Compound  Space group  System  Theory  Result
1T-SnSe2  P-3m1  -  r2SCAN+rVV10  lowest optical phonon at the zone centre (negative if imaginary) 122.4 cm⁻¹
ordered Si1.5Ge0.5C  I-4m2  -  DFT (LDA)  lowest optical phonon at the zone centre (negative if imaginary) 132.4 cm⁻¹
ordered Sn0.25Si0.25Ge0.5  P-4m2  +3.6% uniaxial strain along [001], other dimensions held  DFT-PBEsol  lowest optical phonon at the zone centre (negative if imaginary) 45.75 cm⁻¹
ordered Sn0.5GeSi1.5N4  Pm  +2.4% biaxial strain in the (010) plane  DFT-PBE  lowest optical phonon at the zone centre (negative if imaginary) 91.49 cm⁻¹; mean electronic relative permittivity 5.132; long-wavelength refractive index (mean over directions) 2.265
ordered Hf0.5Zr0.5O2  P-4m2  -2% biaxial strain in the (001) plane  DFT-PBEsol  lowest optical phonon at the zone centre (negative if imaginary) 125.3 cm⁻¹
ordered Sc0.5Ga0.25Al0.25N  R3m  -  DFT-PBE  lowest optical phonon at the zone centre (negative if imaginary) 105.9 cm⁻¹; mean electronic relative permittivity 9.087; long-wavelength refractive index (mean over directions) 3.014
LaBiAl2O6  R32  -  PET-OMat-S (machine-learned potential)  lowest optical phonon at the zone centre (negative if imaginary) -95.47 cm⁻¹
SrFCl  P63/mmc  -  DFT-PBEsol  lowest optical phonon at the zone centre (negative if imaginary) 71.60 cm⁻¹